First-principles data

Within r2SCAN+U, Ba3MnTc2O9 (space group #166) is found to have a ΔEf of -2.5 eV per atom. CsNbF6 (space group Fm-3m) was studied in DFT-PBE, where its ΔEf equals -3.2 eV per atom. Within HSEsol, BaLu2Se4 (space group #10) is found to have a ΔEf of -2.2 eV per atom. Within DFT-r2SCAN, Cu2ZnSiTe4 (space group Pmn21) (no spin) is found to have a V/N of 27 Å3/atom. Within r2SCAN+U, LaCrMoO6 (space group C2/m) is found to have a largest local moment of 2.33 μB, a magnetization of 0.00 T and an energy by which FM order is favored over the best competing order of -24 meV per magnetic atom. CeMgW2B8 (space group #38) was studied in DFT-r2SCAN, where its mass density equals 8.18 g cm⁻³, its signed distance to the hull of all other phases (positive above) equals 89 meV atom⁻¹ and its cohesive energy (E_coh) equals 6.30 eV per atom. Within DFT-r2SCAN, CdBi (space group #166) is found to have a mass density of 7.33 g cm⁻³, a cohesive energy (E_coh) of 1.59 eV per atom and a density of states at the Fermi energy of 0.21 per eV per atom. Within PBEsol, harmonic, Tl2Cd3Te4 (space group P-3m1) (element: Tl) is found to have a softest optical mode frequency at q = 0 in GGA-PBEsol (negative if unstable) of 20 cm^-1, an ω_max(Γ) (PBEsol, no NAC) of 144 cm^-1, a lowest phonon frequency at cell-doubling q-points (PBEsol, negative if imaginary) of 12 cm^-1, a most negative imaginary-mode wavenumber calculated with the PBEsol functional (0 if none) of 0 cm^-1, a maximum phonon frequency (PBEsol) of 151 cm^-1 and a ⟨ωph⟩ from PBEsol of 77 cm^-1. Within DFT-r2SCAN, SrAg3(PO4)2 (space group #12) is found to have a largest local moment of 0.41 μB, a magnetization of 0.00 T and an energy by which FM order is favored over the best competing order of -25 meV per magnetic atom. CaMg3SiN4 (space group #88) was studied in DFT-r2SCAN, where its shear modulus μ equals 76 GPa and its elastic modulus (E) equals 192 GPa. Within DFT-r2SCAN, RbCu3S3 (space group #223) is found to have a calculated band gap of 0.0 eV. Sr2Ir3Cu7 (space group #191) was studied in DFT-r2SCAN (remark: the magnetic order is undecided), where its magnetization M equals 0.0 μ_B/atom. Within r2SCAN+rVV10, Cs2PdI6 (space group #139) (nonmagnetic calculation) is found to have a V/N of 40 Å3/atom. Within DFT-r2SCAN, K3SeF (space group #221) is found to have a V/N of 26 Å3/atom. BaPtSi3 (space group #107) was studied in r2SCAN+rVV10, where its mass density equals 7.09 g cm⁻³, its signed distance to the hull of all other phases (positive above) equals -24 meV atom⁻¹, its cohesive energy (E_coh) equals 5.22 eV per atom and its density of states at the Fermi energy equals 0.33 per eV per atom. Within DFT-r2SCAN, tetragonal PbSnF4 is found to have a V/N of 16 Å3/atom.